First-principles data

| Formula | System | Theory | Remark | Intensity-weighted average harmonic wavenumber [cm^-1] | Harmonic wavenumber ν̃ of the deuterated analogue (D instead of H) [cm^-1] |
|---|---|---|---|---|---|
| alpha-cristobalite SiO2 (101) surface carrying 4.9 × 10¹⁴ single silanols/cm² | band of the Si-O stretch of OH bonded to Si (mixed with the motion of the slab's own bonds; bend of OH bonded to Si; the higher in wavenumber of 2 such; 8 modes per cell) at the reacting site before the step O-MoOCl3* + H → O-MoOCl2* + HCl (earlier: MoOCl4 binds at O-H and loses Cl as HCl), 1.6 nm² cell | r²SCAN+rVV10 | such values missed their lab check in r2SCAN+rVV10 | 949 | 930 |